Computed values

gaseous W(O)Me, name: methyloxotungsten by binary-encounter-Bethe (BEB) theory on Hartree-Fock orbitals with an ωB97M-V threshold (remark: not checked against measurements; Hartree-Fock's electronic state may differ from DFT's) → maximum total electron ionization cross section σ_max 9.18 Å², energy of the electron-impact ionisation cross-section maximum 76 eV
the gas-phase reaction SiH3(NSi2H6) → SiH3 + NSi2H6, NSi2H6: disilylamido by ωB97M(2)//PBE0-D3(BJ) (remark: not checked against measurements) → bond-breaking enthalpy at 298 K 463.2 kJ mol⁻¹
atomic H adsorbed on Si-terminated tetragonal MoSi2(112) precovered with 7.3 Si per nm², 1.24 nm² cell by r²SCAN+rVV10//rev-vdW-DF2 (remark: the same calculation in rev-vdW-DF2 missed its lab check on clean surfaces; the surface itself rearranges; the layer rearranges into a lower form than its reference; the search may have missed a lower arrangement of the layer) → ΔEf (vs. H2(g)) -0.60 eV, adsorption energy difference from the bare surface (positive if weaker) 0.02 eV
isolated neutral V–Rb diatomic system, lowest electronic state found, relative to the separate atoms by scalar-relativistic CCSD(T) (remark: not checked against measurements; less sure, as one determinant describes the pair poorly) → energy relative to the separated atoms at R = 2 Å 2.534 eV, energy relative to the separated atoms at R = 2.2 Å 1.270 eV, energy relative to the separated atoms at R = 2.4 Å 0.460 eV, energy relative to the separated atoms at R = 2.6 Å -0.041 eV, energy relative to the separated atoms at R = 2.8 Å -0.338 eV
monoclinic HfO2 (P21/c), S on O's site next to interstitial H, charge -1, on the O site with 3 Hf at 2.04 to 2.14 Å, atom: O with 3 Hf at 2.01 to 2.32 Å, 2.7 Å from the defect by PBEsol ΔSCF on r²SCAN geometries (remark: such values missed their lab check) → O 1s core-level shift relative to the same site in the perfect crystal -0.58 eV, O 1s BE shift referenced to the mean over O sites in the pristine host -0.82 eV
gas-phase dissociative electron attachment e⁻ + ZrCp(OH) → ZrCp⁻ + OH by PBE0-D3(BJ)//ωB97X-D3(BJ) (remark: not checked against measurements) → thermodynamic threshold (T = 0 K) 4.83 eV
amorphous phase of In-Ga-Zn-O with 1:3:6 cation stoichiometry, Zn atom (bonded to 4 O at 1.97 to 2.04 Å), defect-free, quenched sample 3 by LAK on r²SCAN geometries (remark: such values missed their lab check; a learned potential made the glass) → ⁶⁷Zn quadrupole coupling C_Q (eQV_zz/h) 18.6 MHz
bixbyite indium(III) oxide, oxygen–tin complex (O_i–Sn_In), charge -1, on the In site with 6 O at 2.13 to 2.23 Å, atom: Sn with 7 O at 2.06 to 2.30 Å, part of the defect by r2SCAN → ground-state partial charge on tin from Bader analysis 2.50 e